Calculated properties

orthorhombic CoPtSi$_2$ (space group Pmm2); DFT (r2SCAN); mean Fermi velocity 3.852 10⁵ m/s
trigonal Fe$_3$Mn$_6$GeSi$_2$ (space group P$\bar{3}$m1), -1.5% biaxial strain parallel to (0001); DFT (PBEsol); density of states within about 0.4 eV of the Fermi level 0.966 states/eV per atom; spin polarisation near the Fermi level 9.83 %; largest spin moment on one atom 2.001 μB; mean in-plane stress, positive in tension -8.866 GPa